α-cristobalite SiO2(101) surface with a single-silanol density of 4.9 nm⁻², reaction O-Ni(iPr-amd)* + N2H4 → O-Ni(NHNH2)* + HiPr-amd (co-reactant's ligand exchange; following O-H* + Ni(iPr-amd)2 → O-Ni(iPr-amd)* + HiPr-amd; the grafted Ni is bonded to one O and one OH of the surface; iPr-amd = N,N'-diisopropylacetamidinato), 1.63 nm² cell
functional: rev-vdW-DF2//r2SCAN+rVV10
remark: not checked against measurements; the reference surface isn't in its lowest form; the reference surface relaxed to a lower form; the surface rearranged as it relaxed
adsorption energy before reaction (negative if bound): -1.79 eV
reaction energy (from the separated reactants to the separated products): 0.61 eV
reaction energy (from the separated reactants to the separated products, at the best site found): -0.12 eV
reaction energy (from the separated reactants to the adsorbed products, before desorption): -1.18 eV
desorption energy of the gaseous product: 1.79 eV

Si(111), with one Cl on each top Si atom, etch step Cl(g) → Cl (on the site's own Si), with the surface's Si-Si and Si-Si (the named bond) parted, and Si-Cl formed (the first reaction of Cl• near the Si-Si back bond of (*Si)2SiCl2; once the site has reacted with 1 Cl2), 1.15 nm² cell
functional: r2SCAN+rVV10
remark: not checked against measurements; an adsorbed atom starts beneath the surface; includes the strain of a crowded layer; without the halogen atom's spin-orbit coupling
adsorption energy before reaction (negative if bound): -0.40 eV